First-principles data

GW (G₀W₀@r2SCAN) run on Ag1 Sc1 Se2 (space group P212121, no. 19) finished: computed smallest valence-to-conduction band gap at the same k-point = 1.913 eV
r²SCAN run on As1 Cs1 K2 O4 (space group I-42m, no. 121), +1% uniaxial strain along [110], other dimensions held finished: computed smallest valence-to-conduction band gap at the same k-point = 4.174 eV
r2SCAN+D3(BJ) run on Mo3 S3 Se2 Te1 (space group Cm, no. 8) finished: computed smallest valence-to-conduction band gap at the same k-point = 1.367 eV
HSE run on ordered Na0.75Li0.25GaC (space group P-6m2, no. 187) finished: computed smallest valence-to-conduction band gap at the same k-point = 0.875 eV, harmonic average of the effective mass of holes over crystal directions = 0.572 m0
DD-RSH-CAM run on Ge2 H8 N2 (space group P21/c, no. 14) finished: computed smallest valence-to-conduction band gap at the same k-point = 5.899 eV
HSE06+D3(BJ) run on C5H6N2O4 (space group P-1, no. 2), at 6 GPa finished: computed smallest valence-to-conduction band gap at the same k-point = 4.444 eV
rev-vdW-DF2 run on TlPb2F5 (space group I4/mmm) finished: computed smallest valence-to-conduction band gap at the same k-point = 3.614 eV
r²SCAN run on Al4 As3 Cd1 Sb1 Se1 (space group Pm, no. 6), +2.25% biaxial strain in the (100) plane finished: computed smallest valence-to-conduction band gap at the same k-point = 1.168 eV